Computed values

r²SCAN predicts that an O vacancy near the interface of amorphous HfO2 on amorphous In2O3 (2.4 Å into the amorphous In2O3 from interface 1, at a site bonded to 4 In) (remark: one site in one model; shallow levels aren't counted; a lower structure may be missing) has a Fermi-level-independent charge state in the band gap of amorphous In2O3 of 2 e.

r²SCAN predicts that an O atom (of a hydroxyl; neighbours Ga at 1.88 Å (which has 3 O), In at 2.21 Å (6 O); H at 0.964 Å; 0.96 Å from the defect) at an O vacancy holding two H (charge +2; as one H on metal and a hydroxyl; the missing O was bonded to 1 In, 1 Ga and 1 Zn; nearest metals Ga at 1.8 Å, In at 2.1 Å, Zn at 2.6 Å, Ga at 3.1 Å and Zn at 3.8 Å) in underdense amorphous InGaZnO4 of density 4.75 g/cm³ (remark: not checked against measurements; a learned potential made the glass; without the cell's charged background, about 0.2 eV higher per unit of positive charge; with the core hole its sign may differ) has a ΔEB(O 1s, initial state) with respect to the pristine-film O average of 1.42 eV and an O 1s BE shift (initial state only, same atom, defective minus pristine) of 1.58 eV.